Simulation summary

1. AlSb (F-43m), Cu on Al's site, charge -2, no free-carrier scattering, 1e20 defects/cm³: PBEsol (partly with r²SCAN force constants) + T-matrix and Boltzmann transport (remark: the same calculation in r2SCAN missed its lab check on dopants that give free carriers; the defect's scattering is probably a little low) lattice contribution to the thermal conductivity at 200 K 41.4 W m-1 K-1, lattice contribution to the thermal conductivity at 400 K 21.2 W m-1 K-1, lattice contribution to the thermal conductivity at 600 K 13.9 W m-1 K-1
2. interstitial O in amorphous In-Zn oxide (In:Zn = 1:5), at a site where it rests at charge 0 as a peroxide ion, with O bonded to Zn at 1.99 Å, In at 2.21 Å, and O bonded to Zn at 2.03 Å, In at 2.20 Å, In at 2.47 Å: HSE06 (relaxed in HSE06) (remark: a learned potential made the glass; not checked against measurements, and a related check on crystals missed; one site in one model) ε(-2/0) − Ev 1.41 eV
3. NH3 adsorbed on α-cristobalite SiO2(101) with 4.9 Si-H per nm², non-dissociative adsorption, θ = 0.61 nm⁻²: ωB97M-V//r²SCAN+rVV10 (remark: not checked against measurements) adsorption energy E_ads (negative = exothermic) -0.25 eV
4. gas-phase reaction Zr(NMe2)4(AsH3) → Zr(NMe2)4 + AsH3: ωB97M-V//PBE0-D3(BJ) (remark: not checked against measurements; a ligand is only loosely held) BDE_298 14.7 kJ mol⁻¹, Gibbs free energy of reaction at 298 K and 1 bar -23 kJ mol⁻¹, Gibbs free energy of reaction at 500 K and 1 bar -50 kJ mol⁻¹, Gibbs free energy of reaction at 700 K and 1 bar -77 kJ mol⁻¹